Computed values

A Ga atom (bonded to 4 O at 1.81 to 1.91 Å) (the 3rd highest in coupling of 3 such) in low-density a-InGaZnO$_{4}$ model with ρ = 4.75 g·cm⁻³ (quenched, defect-free, sample ID 6) was studied in HSE06 on r2SCAN geometries (remark: such values missed their lab check; a learned potential made the glass), where its quadrupole coupling C_Q of ⁷¹Ga equals -16.2 MHz.